Simulation summary

Crystal; Symmetry; Case; Theory; Remark; Result
stillwellite-type SrBPO5; -; p-type carriers; HSE06 + spin-orbit coupling; -; "thermoelectric power (TEP) at 600 K with doping of 1e+18 per cubic centimetre 714 uV/K; thermoelectric power (TEP) at 600 K with doping of 1e+19 per cubic centimetre 515 uV/K; thermoelectric power (TEP) at 600 K with doping of 1e+20 per cubic centimetre 318 uV/K; thermoelectric power (TEP) at 600 K with doping of 1e+21 per cubic centimetre 119 uV/K"
BiAuCaSr; F-43m; -; r2SCAN+rVV10 and r2SCAN; signs depend on the cell's orientation; piezo constant e14 0.05 C m⁻²
Ti2Nb2C3; C2/m; -; DFT (r2SCAN); -; "nearest-neighbour Ti–C distance 2.12 Å; nearest-neighbour Nb–C distance 2.14 Å"
Nb3LaO9; P21/m; p-type carriers; r2SCAN + spin-orbit coupling; The holes are so heavy that they may hop rather than move in bands, which the calculation assumes; "thermoelectric power (TEP) at 600 K with doping of 1e+18 per cubic centimetre 841 uV/K; thermoelectric power (TEP) at 600 K with doping of 1e+19 per cubic centimetre 642 uV/K; thermoelectric power (TEP) at 600 K with doping of 1e+20 per cubic centimetre 444 uV/K; thermoelectric power (TEP) at 600 K with doping of 1e+21 per cubic centimetre 248 uV/K"
MnZn4Se5; Cm; -; r2SCAN and PBEsol+U; signs depend on the cell's orientation; "d31 coefficient 0.0 pC/N; d32 coefficient 0.1 pC/N; d33 coefficient -0.1 pC/N; d35 coefficient -0.7 pC/N"
double perovskite MoLa2LiO6; -; -; r2SCAN+U; without LO-TO splitting; highest-frequency Γ mode without LO–TO splitting 715 1/cm
Os2Zr; P63/mmc; Os 4f core level, reference: osmium, in space group 194; DFT (r2SCAN); -; "binding energy with respect to EF 50.24 eV; XPS chemical shift -0.46 eV; initial-state contribution to the core-level shift -0.41 eV; final-state relaxation component of ΔBE -0.05 eV"
SnCuBiS4; Imma; -; HSE06 + spin-orbit coupling; -; "Seebeck coefficient along c at zero doping and T = 300 K -242 uV/K; Seebeck coefficient along c at zero doping and T = 600 K -149 uV/K; Seebeck coefficient along c at zero doping and T = 900 K -139 uV/K"
PbSb2O6; P-31m; at 600 K; DFT (r2SCAN); -; "median mean free path of heat-carrying phonons 4.3 nm; v_median of heat-carrying phonons 2.2 km/s; median relaxation time of heat-carrying phonons 1.6 ps"
Ca3P2; C2/m; -; r2SCAN+rVV10; -; nearest-neighbour Ca–P distance 2.72 Å
TaAg2F8; C2/m; -; r2SCAN+rVV10; has imaginary modes; min. phonon freq. (imag. as negative) -61 1/cm
ZnCdMg14O16; P4/mmm; T/K = 300; DFT (r2SCAN); -; "κL 16 W/m·K; phonon thermal conductivity of the isotopically pure crystal 16 W/m·K; phonon thermal conductivity κph in grains of size 100 nm 7.5 W/m·K; phononic thermal diffusivity 4.8 mm²/s; CV 3.28 MJ/(m³ K); heat-capacity-weighted relative anharmonic linewidth (% of phonon frequency) 1.3"
Y4CaSi3O13; P63; T/K = 300; DFT (r2SCAN); -; "median mean free path of heat-carrying phonons 4.0 nm; v_median of heat-carrying phonons 2.7 km/s; median relaxation time of heat-carrying phonons 1.5 ps"
ZrAgRbSeS2; P21/m; -; r2SCAN+rVV10; -; "phonon free energy Fph(50 K) 28 meV atom⁻¹; phonon free energy Fph(100 K) 23 meV atom⁻¹; phonon free energy Fph(200 K) 1 meV atom⁻¹; phonon free energy Fph(298 K) -33 meV atom⁻¹; phonon free energy Fph(600 K) -178 meV atom⁻¹; phonon free energy Fph(1000 K) -429 meV atom⁻¹"
D024 Pt3Hf; P63/mmc; -; DFT (r2SCAN); -; "rms thermal displacement of Hf atoms parallel to c at 298 K 0.061 Å; square root of the mean-square displacement (MSD) of Hf along an axis normal to c at 298 K 0.059 Å; rms thermal displacement of Pt atoms parallel to c at 298 K 0.060 Å; square root of the mean-square displacement (MSD) of Pt along an axis normal to c at 298 K 0.059 Å"
SnZnSb2; I-42d; -; r2SCAN+rVV10; without LO-TO splitting; highest-frequency Γ mode without LO–TO splitting 205 1/cm